First-principles data

formula	case	theory	remark	result
La2Si2O7 in the amorphous state	one N2 molecule, at one cell's bottleneck, in a ring of 4 La, 1 Si and 5 O atoms, centred 0.95 Å from the nearest atom of the undisturbed glass, closest contact N to O 2.40 Å	transition-state theory on r2SCAN+rVV10	not checked against measurements; a learned potential made the glass; bonds of the glass change; a lower path may be missing; uncertain by an order of magnitude or more; a real film may be far more permeable	log10 permeability coefficient (mol m⁻¹ s⁻¹ Pa⁻¹) for that cell at 25 °C, dilute gas -56.2; log10 permeability coefficient (mol m⁻¹ s⁻¹ Pa⁻¹) for that cell at 200 °C, dilute gas -41.2; log10 permeability coefficient (mol m⁻¹ s⁻¹ Pa⁻¹) for that cell at 400 °C, dilute gas -33.6; log10 permeability coefficient (mol m⁻¹ s⁻¹ Pa⁻¹) for that cell at 900 °C, dilute gas -25.7
amorphous SiO2 with one OH group per six Si atoms (Si36O75H6 model)	one Cl2 molecule, at one cell's bottleneck, in a ring of 8 Si and 8 O atoms, centred 0.69 Å from the nearest atom of the undisturbed glass, closest contact Cl to H 2.17 Å	transition-state theory on r2SCAN+rVV10	not checked against measurements; the glass is a bond-switching model; a lower path may be missing; uncertain by an order of magnitude or more; a real film may be far more permeable	log10 permeability coefficient (mol m⁻¹ s⁻¹ Pa⁻¹) for that cell at 200 °C, dilute gas -40.3; log10 permeability coefficient (mol m⁻¹ s⁻¹ Pa⁻¹) for that cell at 400 °C, dilute gas -33.2
amorphous GeO2	one N2 molecule	transition-state theory on PBE0-D3(BJ) on r2SCAN+rVV10 geometries	not checked against measurements; a learned potential made the glass; uncertain by an order of magnitude or more; a real film may be far more permeable; in some cells the top is approximate, as no saddle converged	log10 P (P in mol m⁻¹ s⁻¹ Pa⁻¹, dilute gas, 25 °C, median of 5 cells) -29.0; log10 P (P in mol m⁻¹ s⁻¹ Pa⁻¹, dilute gas, 200 °C, median of 5 cells) -23.9; log10 P (P in mol m⁻¹ s⁻¹ Pa⁻¹, dilute gas, 400 °C, median of 5 cells) -21.2
amorphous Nb2O5	one H2O molecule, at one cell's bottleneck, centred 2.38 Å from the nearest atom of the undisturbed glass, closest contact H to O 1.65 Å	transition-state theory on r2SCAN+rVV10	not checked against measurements; a learned potential made the glass; bonds of the glass change; for the intact gas, which may also react with the glass; a lower path may be missing; uncertain by an order of magnitude or more; a real film may be far more permeable	log10 permeability coefficient (mol m⁻¹ s⁻¹ Pa⁻¹) for that cell at 200 °C, dilute gas -12.2; log10 permeability coefficient (mol m⁻¹ s⁻¹ Pa⁻¹) for that cell at 400 °C, dilute gas -13.2
Y2Si2O7 in the amorphous state	one He atom	transition-state theory on r2SCAN+rVV10	not checked against measurements; a learned potential made the glass; uncertain by an order of magnitude or more; a real film may be far more permeable	log10 P (P in mol m⁻¹ s⁻¹ Pa⁻¹, dilute gas, 25 °C, median of 5 cells) -34.9; log10 P (P in mol m⁻¹ s⁻¹ Pa⁻¹, dilute gas, 200 °C, median of 5 cells) -27.0; log10 P (P in mol m⁻¹ s⁻¹ Pa⁻¹, dilute gas, 400 °C, median of 5 cells) -23.0; log10 P (P in mol m⁻¹ s⁻¹ Pa⁻¹, dilute gas, 900 °C, median of 5 cells) -19.0
SnO2 in the amorphous state	one Ar atom, diffusion bottleneck in a single cell, its center 1.53 Å from the closest atom of the guest-free glass, closest contact d(Ar–O) = 2.51 Å	transition-state theory on r2SCAN+rVV10	not checked against measurements; a learned potential made the glass; bonds of the glass change; what the saddle joins is unconfirmed; a lower path may be missing; the top is approximate, as no saddle converged; uncertain by an order of magnitude or more; a real film may be far more permeable	log10 permeability coefficient (mol m⁻¹ s⁻¹ Pa⁻¹) for that cell at 25 °C, dilute gas -105.4; log10 permeability coefficient (mol m⁻¹ s⁻¹ Pa⁻¹) for that cell at 200 °C, dilute gas -71.8; log10 permeability coefficient (mol m⁻¹ s⁻¹ Pa⁻¹) for that cell at 400 °C, dilute gas -54.7
In2O3 in the amorphous state	one H2 molecule, at one cell's bottleneck, in a ring of 4 In and 4 O atoms, centred 1.74 Å from the nearest atom of the undisturbed glass, closest contact H to O 1.67 Å	transition-state theory on r2SCAN+rVV10	not checked against measurements; a learned potential made the glass; bonds of the glass change; for the intact gas, which may also react with the glass; uncertain by an order of magnitude or more; a real film may be far more permeable	log10 permeability coefficient (mol m⁻¹ s⁻¹ Pa⁻¹) for that cell at 25 °C, dilute gas -50.0; log10 permeability coefficient (mol m⁻¹ s⁻¹ Pa⁻¹) for that cell at 200 °C, dilute gas -36.6; log10 permeability coefficient (mol m⁻¹ s⁻¹ Pa⁻¹) for that cell at 400 °C, dilute gas -29.8
HfAl2O5 in the amorphous state	one Ne atom	transition-state theory on rev-vdW-DF2 on r2SCAN+rVV10 geometries	not checked against measurements; a learned potential made the glass; uncertain by an order of magnitude or more; a real film may be far more permeable; in some cells the top is approximate, as no saddle converged, or what the saddle joins is unconfirmed, or the barrier is only a lower bound for its path	log10 P (P in mol m⁻¹ s⁻¹ Pa⁻¹, dilute gas, 25 °C, median of 5 cells) -64.5; log10 P (P in mol m⁻¹ s⁻¹ Pa⁻¹, dilute gas, 200 °C, median of 5 cells) -45.9; log10 P (P in mol m⁻¹ s⁻¹ Pa⁻¹, dilute gas, 400 °C, median of 5 cells) -36.5
GeS2 in the amorphous state	one Ne atom, diffusion bottleneck in a single cell, its center 2.69 Å from the closest atom of the guest-free glass, closest contact d(Ne–S) = 2.78 Å	transition-state theory on r2SCAN+rVV10	not checked against measurements; a learned potential made the glass; the top is approximate, as no saddle converged; uncertain by an order of magnitude or more; a real film may be far more permeable	log10 permeability coefficient (mol m⁻¹ s⁻¹ Pa⁻¹) for that cell at 25 °C, dilute gas -16.2; log10 permeability coefficient (mol m⁻¹ s⁻¹ Pa⁻¹) for that cell at 200 °C, dilute gas -15.2; log10 permeability coefficient (mol m⁻¹ s⁻¹ Pa⁻¹) for that cell at 400 °C, dilute gas -14.7
ZrSiO4 in the amorphous state	one Ar atom, at one cell's bottleneck, in a ring of 3 Zr, 4 Si and 7 O atoms, centred 1.46 Å from the nearest atom of the undisturbed glass, closest contact Ar to O 2.47 Å	transition-state theory on r2SCAN+rVV10	not checked against measurements; a learned potential made the glass; bonds of the glass change; uncertain by an order of magnitude or more; a real film may be far more permeable	log10 permeability coefficient (mol m⁻¹ s⁻¹ Pa⁻¹) for that cell at 25 °C, dilute gas -65.0; log10 permeability coefficient (mol m⁻¹ s⁻¹ Pa⁻¹) for that cell at 200 °C, dilute gas -46.3; log10 permeability coefficient (mol m⁻¹ s⁻¹ Pa⁻¹) for that cell at 400 °C, dilute gas -36.8; log10 permeability coefficient (mol m⁻¹ s⁻¹ Pa⁻¹) for that cell at 900 °C, dilute gas -27.2
CaMgSi2O6 in the amorphous state	one Ar atom	transition-state theory on rev-vdW-DF2 on r2SCAN+rVV10 geometries	not checked against measurements; a learned potential made the glass; uncertain by an order of magnitude or more; a real film may be far more permeable; in some cells a lower path may be missing, or the top is approximate, as no saddle converged	log10 P (P in mol m⁻¹ s⁻¹ Pa⁻¹, dilute gas, 25 °C, median of 5 cells) -56.1; log10 P (P in mol m⁻¹ s⁻¹ Pa⁻¹, dilute gas, 200 °C, median of 5 cells) -40.6; log10 P (P in mol m⁻¹ s⁻¹ Pa⁻¹, dilute gas, 400 °C, median of 5 cells) -32.8; log10 P (P in mol m⁻¹ s⁻¹ Pa⁻¹, dilute gas, 900 °C, median of 5 cells) -24.9
Al3O3N in the amorphous state	one triplet O2 molecule	transition-state theory on r2SCAN on r2SCAN+rVV10 geometries	not checked against measurements; a learned potential made the glass; the search can miss sites where the gas takes an electron or reacts; for the intact gas, which may also react with the glass; may be too low, as a cell with no path isn't counted; uncertain by an order of magnitude or more; a real film may be far more permeable; in some cells the gas reacts beyond the saddle, or the gas is partly an ion, which semilocal DFT favours, or some of the gas's spin passes to the glass, or the barrier is only a lower bound for its path, or a lower path may be missing	log10 P (P in mol m⁻¹ s⁻¹ Pa⁻¹, dilute gas, 25 °C, median of 4 cells) -98.1; log10 P (P in mol m⁻¹ s⁻¹ Pa⁻¹, dilute gas, 200 °C, median of 4 cells) -67.8; log10 P (P in mol m⁻¹ s⁻¹ Pa⁻¹, dilute gas, 400 °C, median of 4 cells) -52.3
MgAl2O4 in the amorphous state	one triplet O2 molecule	transition-state theory on PBE0-D3(BJ) on r2SCAN+rVV10 geometries	not checked against measurements; a learned potential made the glass; the search can miss sites where the gas takes an electron or reacts; for the intact gas, which may also react with the glass; uncertain by an order of magnitude or more; a real film may be far more permeable; in some cells the gas is partly an ion, which semilocal DFT favours, or some of the gas's spin passes to the glass, or one of the path's saddles is unconfirmed, so the barrier may be too low, or a lower path may be missing, or what the saddle joins is unconfirmed, or another electronic state may be lower, or the top is approximate, as no saddle converged, or the gas reacts beyond the saddle, or the barrier is only a lower bound for its path	log10 P (P in mol m⁻¹ s⁻¹ Pa⁻¹, dilute gas, 25 °C, median of 5 cells) -77.8; log10 P (P in mol m⁻¹ s⁻¹ Pa⁻¹, dilute gas, 200 °C, median of 5 cells) -54.8; log10 P (P in mol m⁻¹ s⁻¹ Pa⁻¹, dilute gas, 400 °C, median of 5 cells) -43.1